Calculated properties

compound, space group, method, volume [Å³/atom]
tetragonal NbScGe, P4/nmm, r2SCAN+SOC, 19.0